Computed values

With r2SCAN+rVV10, we obtain for the neutral Sc vacancy (V_Sc) in tetragonal InN3ScY [I4mm] (30-atom cell, from the pure elements) a formation energy of 9.61 eV.
With SevenNet-l3i5 (machine-learned potential), we obtain for the neutral O vacancy (V_O) (site 4 of 4) in monoclinic Ge3O8Si [P2/m] (48-atom cell, from the pure elements) a formation energy of 4.10 eV.
Calculations on the neutral O vacancy (V_O) (site 1 of 2) in rhombohedral Al2GaO6Sc [R3] (40-atom cell, from the pure elements) with SevenNet-l3i5 (machine-learned potential) yield a formation energy of 6.66 eV.
With DFT (LDA), we obtain for a neutral Si-on-Ge antisite (Si_Ge) in orthorhombic GeSi3 [Cmcm] (32-atom cell, Si-rich) (remark: doubtful: it includes the strain energy of another functional's geometry) a formation energy of 0.05 eV.
With PBE+rVV10L, we obtain for a neutral Ta-on-Zr antisite (Ta_Zr) in monoclinic S4TaZr [P2/m] (24-atom cell, from the pure elements) (remark: doubtful: it includes the strain energy of another functional's geometry) a formation energy of 1.58 eV.
With DFT (LDA), we obtain for the neutral As vacancy (V_As) (next to 2 Al and 2 In) in monoclinic AlAs3GaIn [Cm] (36-atom cell, from the pure elements) a formation energy of 2.73 eV.
Calculations on a neutral S vacancy (next to 3 Nb) in NbMoS4 [P-6m2] (24-atom cell, from the pure elements) with PBE+D3(BJ) yield a formation energy of 2.80 eV.
Calculations on a neutral Hf-on-Ge antisite (Hf_Ge) in tetragonal hafnium germanate [I4_1/a] (24-atom cell, from the pure elements) with MACE-MPA-0 (machine-learned potential) yield a formation energy of -5.03 eV.
Calculations on a neutral P-on-Ga antisite (P_Ga) in orthorhombic AlAs2Ga2P [Imm2] (30-atom cell, from the pure elements) with DFT-r2SCAN (remark: doubtful: it includes the strain energy of another functional's geometry) yield a formation energy of 2.88 eV.
With DFT-r2SCAN, we obtain for a neutral Te-on-Se antisite (Te_Se) (site 1 of 2) in monoclinic CsRbSe4Te [Cm] (28-atom cell, from the pure elements) a formation energy of 0.22 eV.
Calculations on the neutral N vacancy (V_N) (site 2 of 2) in delta3-molybdenum mononitride (32-atom cell, N-rich) with DFT-PBEsol yield a formation energy of 2.00 eV.
Calculations on a neutral In-on-Zn antisite in ZnIn2GeO6 [R-3] (40-atom cell, from the pure elements) with DFT-PBE yield a formation energy of 0.49 eV.